Simulation summary

Within HSE06@PBE, the (100) facet of SiGeN2O (P2_1, No. 4) (14.5 Å thick film) is found to have a CBM depth below vacuum of 3.5 eV. The (010) facet of Al4PAs3 (Cm, No. 8) (4.0 Å thick film) was studied in PBEsol, where its CBM depth below vacuum equals 3.8 eV. The (100) facet of zirconium titanate (C2/m, No. 12) (5.1 Å thick film) was studied in PBE+U, where its CBM depth below vacuum equals 2.9 eV. The (0001) facet of lonsdaleite-type tin (15.2 Å thick hydrogen-passivated film) was studied in r2SCAN, where its CBM depth below vacuum equals 4.4 eV. Within r2SCAN, the (110) facet of lead cadmium telluride Pb4CdTe5 (I4/m, No. 87) (14.2 Å thick film) is found to have a CBM depth below vacuum of 3.7 eV. Within PBEsol, the (11-20) surface of KTiSe2 (R3m) (3.7 Å film) is found to have a CBM depth below vacuum of 3.3 eV. A two-dimensional (2D) nanosheet of Bi3Sb3Se4Te5 was studied in HSE06@PBE (remark: doubtful), where its CBM depth below vacuum equals 4.1 eV. Within PBEsol+D3(BJ), a two-dimensional (2D) nanosheet of In2SeS (P6_3mc, No. 186) (2 monolayers) (remark: doubtful) is found to have a CBM depth below vacuum of 4.9 eV. A two-dimensional (2D) nanosheet of PtSSe (P2_1/m, No. 11) (2 monolayers) was studied in vdW-DF-cx, where its CBM depth below vacuum equals 4.8 eV. A neutral As-on-P antisite (site 3 of 5) in a sheet of Ge5SiAsP5 (36-atom cell) was studied in PBE (remark: doubtful), where its CBM depth below vacuum equals 4.2 eV. Within PBEsol, the (110) facet of SiCO4 (C222_1, No. 20) (13.3 Å thick film) is found to have a CBM depth below vacuum of 5.6 eV. Within PBE, the (11-20) facet of yttrium lutetium oxide YLuO3 (P3m1, No. 156) (7.3 Å thick film) is found to have a CBM depth below vacuum of 1.8 eV. Within PBEsol, the (11-20) surface of SnSi2Ge3 (P3m1) (6.1 Å film, hydrogen-capped) is found to have a CBM depth below vacuum of 3.3 eV. The (100) facet of copper indium aluminum oxide Cu3In2AlO6 (C2/m, No. 12) (15.2 Å thick film) was studied in RPBE, where its CBM depth below vacuum equals 4.2 eV. Within r2SCAN, the (100) surface of Cd3Hg2SeTe4 (I-4m2) (7.0 Å film) is found to have a CBM depth below vacuum of 4.1 eV. The (100) facet of Ge5Si (Imm2, No. 44) (4.0 Å thick hydrogen-passivated film) was studied in LDA, where its CBM depth below vacuum equals 2.5 eV.